Simulation summary

With HSE, we obtain for Ti₄CuAl₅ (P-6m2, #187) a mean density of states in a window of roughly ±0.2 eV centred on EF of 0.692 states/eV per atom.